When CuSi$_2$O$_5$ [Cmc2$_1$, no. 36] is calculated with r2SCAN+D4, the ρ$_{calc}$ is 3.17 g/cc.

We ran r2SCAN+U on NaSrVO$_4$ [P3, no. 143] and found that its net spin moment is 0.00 μB/atom.

We ran r2SCAN+rVV10 on Cs$_2$PbO$_2$F$_2$ [I4/mmm, no. 139] and found that its net spin moment is 0.00 μB/atom.

We ran r2SCAN+rVV10 on CH$_5$PO [C2/m, no. 12] and found that its atomic volume is 9.7 A^3/atom.

We ran r2SCAN+rVV10 on TlCu$_2$PtO$_4$ [I4/mmm, no. 139] and found that its spin polarisation of the current along its most favourable direction is 14 %, its largest altermagnetic band splitting is 0.87 eV, its avg. altermagnetic splitting ΔE$_{avg}$ is 0.129 eV and its energy of the lowest non-altermagnetic order relative to the lowest altermagnetic order is 0.2 meV per magnetic atom.

We ran DD-RSH-CAM on NaScS2 [R-3m] and found that its computed DD-RSH-CAM E$_g$(min. direct) − E$_g$(fundamental) is 1.12 eV.

We ran the RPA on formation and cohesion (on PBEsol's orbitals) on LiCu$_5$Si$_2$ [P4/mmm, no. 123] and found that its RPA formation energy is -0.11 eV/atom and its RPA cohesive energy is 3.39 eV/atom.

When SrInCrO$_4$ [Pnma, no. 62] is calculated with HSE06 hybrid DFT, the computed band-gap energy is 3.88 eV.